Calculations on KAgTeBr6 (space group P312, #149) with r2SCAN+rVV10 yield a distance to the convex hull of 47 meV/atom, a cohesive energy of 2.46 eV per atom, a crystal density of 4.07 g/cc and a formation energy per atom including spin-orbit coupling of -0.730 eV per atom.

With r2SCAN, we obtain for 1212-type TlBa2YCu2O7 a me* (∥ ab) of 0.67 m₀.

With r2SCAN+rVV10 shifted to the HSE06 gap, we obtain for C13H16N2O6S (space group P1, #1) a RI at 589 nm (34° from the c axis) of 1.58, an index of refraction at 6° to the b-axis for a wavelength of 589 nm of 1.80 and a refractive index for 589 nm light polarised at an angle of 23° to the a-axis of 1.83.

With r2SCAN+rVV10 shifted to the HSE06 gap, we obtain for SrGa4Te7 (space group Pmn21, #31) a real part of the refractive index for E ∥ a at 589 nm of 3.50, a RI at 589 nm (along b) of 3.37 and a c-axis refractive index at 589 nm of 3.29.